Ca2MnSe3 (calcium manganese selenide) [Cmcm], copper substitutional on manganese, 1 in every 6 substituted; DFT (PBEsol); substitutional energy 0.08 eV